Calculated properties

PBEsol on HSE06 geometries gives N on C's site next to O on C's site in 4H-SiC (P63mc) (4H polytype, charge 0, spin 1/2, on the hexagonal site of C and the quasi-cubic site of C, about Cs symmetry, nucleus: Si with 4 C at 1.87 to 1.90 Å, 3.1 Å from the atom with the most spin, mean of 2 alike) (remark: this charge is never the stable one; the isotropic part lacks core polarization) a ²⁹Si isotropic hyperfine coupling constant of -44.6 MHz and an A_dip(²⁹Si) (A∥ = A_iso + 2A_dip) of -0.61 MHz.
HSE06 gives the vacancy-boron pair (V(Si)–B(Si)) in diamond cubic silicon (charge 0, spin 1/2, about Cs symmetry, nucleus: Si with 3 Si at 2.37 to 2.47 Å, 3.7 Å from the atom with the most spin, mean of 2 alike) (remark: the isotropic part lacks core polarization) a ²⁹Si isotropic hyperfine coupling constant of -46.1 MHz and an A_dip(²⁹Si) (A∥ = A_iso + 2A_dip) of -3.00 MHz.
HSE06 predicts that the oxygen-aluminum pair (O(i)–Al(Si)) in β-silicon nitride (charge 0, spin 1/2, about C1 symmetry, nucleus: Si with 4 N at 1.73 to 1.74 Å, 3.29 Å from the atom with the most spin) (remark: the isotropic part lacks core polarization) has a ²⁹Si isotropic hyperfine coupling constant of 15.0 MHz and an A_dip(²⁹Si) (A∥ = A_iso + 2A_dip) of -0.52 MHz.
r²SCAN on HSE06 geometries predicts that the carbon-carbon pair (C(O)–C(O)) in α-quartz silica (charge -1, spin 1/2, about C1 symmetry, nucleus: Si with 3 O at 1.63 to 1.66 Å and 1 C at 1.80 Å, 2.83 Å from the atom with the most spin) (remark: the isotropic part lacks core polarization) has a ²⁹Si isotropic hyperfine coupling constant of 25.3 MHz and an A_dip(²⁹Si) (A∥ = A_iso + 2A_dip) of -2.76 MHz.
r²SCAN on HSE06 geometries predicts that P on Ge's site next to a vacancy of Si in zinc-blende SiGe (F-43m) (an ordered alloy, charge -1, spin 1, about C3v symmetry, nucleus: Si with 4 Ge at 2.40 to 2.41 Å, 2.41 Å from the atom with the most spin, mean of 3 alike) (remark: the ground state is unsure; the isotropic part lacks core polarization) has a ²⁹Si isotropic hyperfine coupling constant of -3.29 MHz and an A_dip(²⁹Si) (A∥ = A_iso + 2A_dip) of -0.97 MHz.
DD-PBE0 on HSE06 geometries gives nitrogen on the oxygen site in sinoite (disilicon dinitride oxide) (charge 0, spin 1/2, about Cs symmetry, nucleus: Si with 4 N at 1.70 to 1.72 Å, 1.7 Å from the atom with the most spin, mean of 2 alike) (remark: the isotropic part lacks core polarization) a ²⁹Si isotropic hyperfine coupling constant of 34.2 MHz and an A_dip(²⁹Si) (A∥ = A_iso + 2A_dip) of -0.92 MHz.